Simulation summary

crystal, system, theory, remark, areal density of contacts from the film's Sc to the electrode's V [per nm²], shortest length of contacts from the film's Sc to the electrode's V [Å], mean length of contacts from the film's Sc to the electrode's V [Å]
wurtzite Al0.75Sc0.25N(0001) capacitor with short-circuited V(110) electrodes, "8 cation planes thick, ordered alloy with zigzag chains of the rarer cation, bcc V strained to fit the film, single domain, at the interface that the polarization points away from", r²SCAN+rVV10, not checked against measurements; the electrode is strained by up to 5.3%; an interface reacted, 13.9, 2.59, 3.19